{"compound": "CoB", "space_group": "Pnma", "method": "PET-OMat-S (machine-learned potential)", "wavenumber of the lowest-lying optical phonon at the Brillouin zone centre (negative if imaginary) [cm^-1]": 181.4}
{"compound": "YZrZn2", "space_group": "#225", "method": "HSE", "wavenumber of the lowest-lying optical phonon at the Brillouin zone centre (negative if imaginary) [cm^-1]": 130.2}
{"compound": "GaBrI2", "space_group": "C2/m", "system": "at 3 GPa", "method": "DFT-LDA", "wavenumber of the lowest-lying optical phonon at the Brillouin zone centre (negative if imaginary) [cm^-1]": 14.84}
{"compound": "TlHSe", "space_group": "P-1", "method": "DFT-LDA", "remark": "doubtful: it relaxed to a cell whose proportions differ from the given one's by over 8%", "wavenumber of the lowest-lying optical phonon at the Brillouin zone centre (negative if imaginary) [cm^-1]": 27.60}
{"compound": "InGa3P2Sb2", "space_group": "#160", "method": "PET-OMAD-S (machine-learned potential)", "wavenumber of the lowest-lying optical phonon at the Brillouin zone centre (negative if imaginary) [cm^-1]": 30.51}
{"compound": "In4AlP4Sb", "space_group": "#44", "system": "+0.75% uniaxial strain parallel to [010]", "method": "HSE", "wavenumber of the lowest-lying optical phonon at the Brillouin zone centre (negative if imaginary) [cm^-1]": 41.90}
{"compound": "NiSi", "space_group": "Immm", "method": "r²SCAN", "wavenumber of the lowest-lying optical phonon at the Brillouin zone centre (negative if imaginary) [cm^-1]": -54.00}
{"compound": "TaP (tantalum monophosphide)", "space_group": "#109", "system": "(001) in-plane biaxial strain of +1.6%, no out-of-plane cell relaxation", "method": "MACE-MPA-0 (machine-learned potential)", "wavenumber of the lowest-lying optical phonon at the Brillouin zone centre (negative if imaginary) [cm^-1]": 89.22}